DFT results

Task: estimate the hybrid DFT (HSE06) result for CoMn (space group P4/mmm, #123) (remark: not the ground state; doubtful).
Answer: calculated band gap 0.00 eV